{"formula": "Cu6MoO8", "sg": "Pm-3", "case": "neutral Mo-on-Cu antisite, 30-atom cell", "xc": "r²SCAN+D3(BJ)-ATM", "remark": "doubtful: the cells may be in different spin or electronic states, so their differences needn't come from the stated change", "density of states within about 0.4 eV of the Fermi level [states/eV per atom]": 0.214, "spin polarisation near the Fermi level [%]": -40.06, "net spin moment of the cell [μB]": 8.922}
{"formula": "cubic titanium trialuminide", "case": "Ir incorporated on the Ti sublattice (Ir_Ti), 25% Ir doping", "xc": "r²SCAN+SOC", "density of states within about 0.4 eV of the Fermi level [states/eV per atom]": 0.414}
{"formula": "FeCo4Pd2Pt3", "sg": "Pmm2", "xc": "r2SCAN", "density of states within about 0.4 eV of the Fermi level [states/eV per atom]": 0.763, "spin polarisation near the Fermi level [%]": -60.72, "largest spin moment on one atom [μB]": 3.235}
{"formula": "FePd8", "sg": "I4/mmm", "case": "neutral vacant Pd site (Va_Pd) (next to 1 Fe and 11 Pd), 27 atoms per supercell", "xc": "r2SCAN", "density of states within about 0.4 eV of the Fermi level [states/eV per atom]": 0.883, "spin polarisation near the Fermi level [%]": -26.42, "largest spin moment on one atom [μB]": 3.535}
{"formula": "La2PbGe2", "sg": "P4/mbm", "xc": "revTPSS", "density of states within about 0.4 eV of the Fermi level [states/eV per atom]": 0.446}
{"formula": "AgAu2Pd5", "sg": "Pbam", "xc": "WC", "density of states within about 0.4 eV of the Fermi level [states/eV per atom]": 1.114}
{"formula": "Nb3Pd", "sg": "Pm-3n", "case": "neutral vacant Nb site (Va_Nb), 32 atoms per supercell", "xc": "r²SCAN+SOC", "density of states within about 0.4 eV of the Fermi level [states/eV per atom]": 0.970}
{"formula": "CuGa2Mg6", "sg": "P-62m", "xc": "HISS", "density of states within about 0.4 eV of the Fermi level [states/eV per atom]": 0.298}